First-principles data

1. GaNi₂Y in R3̄m, (112̄0)-oriented surface, 12.3 Å film: r²SCAN mean distance to the nearest neighbour 2.471 Å, distance between the film's outermost nuclei 10.27 Å, shortest distance between two atoms 2.361 Å
2. Zn₂NiRh in Fm3̄m, (1 1 0)-oriented surface, 8.2 Å film: BLYP work function 3.87 eV
3. monoclinic NbLaO₄, (1 1 0)-oriented surface, 14.6 Å film: LDA (remark: doubtful: it includes the strain energy of another functional's geometry) surface energy 1.18 J/m2
4. ordered CuTe₀.₅Se₁.₅ in Cc: r²SCAN+SOC electron effective mass 0.52 m_e
5. L12 Co₃Ta in Pm3̄m, Cr substitutional on Co, 1 in 24: r²SCAN (remark: doubtful) net spin moment of the cell 17.59 μB
6. Ir₆RuV in P4/mmm, neutral antisite Ir on the Ru sublattice, 32-atom cell, from the pure elements: vdW-DF-cx (remark: doubtful: it includes the strain energy of another functional's geometry) formation energy 0.12 eV
7. InCuAg₂S₄ in I4̄, (1 0 0)-oriented surface, 5.6 Å film: GGA-PBEsol ionization potential 5.43 eV
8. cotunnite HfO2 in Pnma, Cu substituting for Hf, 12.5% Cu: HSE calculated widest gap near the Fermi level 3.390 eV, calculated gap between filled and empty levels 1.341 eV, net spin moment of the cell 1 μB, largest spin moment on one atom 0.443 μB [observed: undoped HfO2 (phase not stated): band gap = 5.65 eV (indirect)]
9. AgPd₃Ti₂ in P4/mmm, (1 0 1)-oriented surface, 11.0 Å film: mBEEF work function 4.18 eV
10. La2AsBi in R-3m, S substituting for Bi, 1 in 7: r²SCAN+SOC (remark: doubtful: the average over energy may be far from the value at the Fermi level itself, and can even change the other way) density of states within about 0.4 eV of the Fermi level 0.200 states/eV per atom
11. MgLa3Al in Cmcm, (001) surface, 8.2 Å film: HSE12 work function 3.02 eV
12. AgScBaSe₃ in P2₁/m: HSE mean distance from Ag to its 6 nearest neighbours 2.749 Å
13. TaW2Mo in Fm-3m, neutral W vacancy, 32-atom cell, from the pure elements: BEEF-vdW (remark: doubtful: it includes the strain energy of another functional's geometry) formation energy 3.48 eV
14. CuAg3Zn2Si2Te8 in C2: B3PW91 calculated band gap 1.28 eV
15. Hf₆C₃N₂O in P1̄, neutral vacancy on the N sublattice, 36-atom cell: HSEsol density of states within about 0.4 eV of the Fermi level 0.207 states/eV per atom
16. GeS2 in I-42d, W substituting for Ge, 1 in 10: r²SCAN (remark: doubtful) substitution energy 0.78 eV
17. ZnNiCaSr in R3m, (112̄0)-oriented surface, 6.3 Å film: AM05 density of states within about 0.2 eV of the Fermi level 0.641 states/eV per atom
18. Cs2TlMnCl6 in Fm-3m: GGA-PBEsol elastic constant C44 6.67 GPa, largest spin moment on one atom 3.726 μB, Poisson's ratio (Hill average) 0.329, longitudinal speed of sound in a polycrystal 2.971 km/s, transverse speed of sound in a polycrystal 1.501 km/s, elastic Debye temperature 162.2 K
19. InCu₂Sc₂ in P4/mbm: BEEF-vdW density of states within about 0.2 eV of the Fermi level 0.803 states/eV per atom
20. ordered W₀.₇₅Mo₀.₂₅S₁.₂₅Te₀.₇₅ in Cm, neutral vacancy on the W sublattice (site 3 of 3), 24-atom cell: PBEsol+DMFT largest lasting moment of a d shell in the paramagnet 0.000 μB, largest instantaneous moment of a d shell 1.738 μB
21. Y4Zn3Sn in R-3m, (10-10) surface, 7.3 Å film: GGA-PBEsol density of states within about 0.2 eV of the Fermi level 0.934 states/eV per atom
22. Sc4Pt2Ag in R-3m, (0001) surface, 14.8 Å film: SevenNet-l3i5 (machine-learned potential) surface energy 0.85 J/m2
23. ordered MnPt₅As₀.₅P₀.₅ in I4/mmm: BEEF-vdW calculated band gap 0.00 eV
24. Al₃Rh₄Ti in P4/mmm, neutral vacancy on the Rh sublattice, 32-atom cell: r²SCAN density of states within about 0.4 eV of the Fermi level 0.382 states/eV per atom